DFT results

Compound, Space group, Case, measured, Theory, Result
monoclinic GaSbTe3, No. 12, -, -, PBE+D3(BJ), average nearest-neighbor distance at the 5-coordinate Ga site 2.886 Å
β-Sn3N4, -, -, "Sn3N4 (γ, spinel, Fd-3m): band gap 1.55 eV", HSE06, calculated E_g^dir 1.427 eV
FeB-type TiB, -, +3.38% shear deformation between [001] and [010], "unstrained TiB (Pnma): band gap 0 eV (a metal, no gap)", r2SCAN, calculated band gap 0.00 eV
MgZn3O4, Pmm2, -, -, PBE, E_f -1.74 eV per atom